First-principles data

Na2ZnHf2Se6 (space group C2/m) by r²SCAN+rVV10 -> Zn 3d PDOS per atom integrated over occupied states 10, occupied Zn 3d band center relative to the valence band maximum -6.46 eV, Hf 5d PDOS per atom integrated over occupied states 2.6, Se 4p PDOS per atom integrated over occupied states 4.8, occupied Se 4p band center relative to the valence band maximum -2.27 eV
K2MoBr4F2 (space group Fmmm) by r²SCAN+U+rVV10 -> shortest Mo–F distance 1.91 Å, shortest Mo–Br distance 2.56 Å, shortest K–Br distance 3.36 Å
Bi2MgVO6 (space group P21/c) by r²SCAN+U -> net magnetization 0.096 T
RhRuSe4 (space group P21/c) by r2SCAN -> 400–700 nm absorption cross section per volume of a sphere in water in the small-particle limit 7.5 μm²/μm³, 700–1350 nm absorption cross section per volume of a sphere in water in the small-particle limit 4.7 μm²/μm³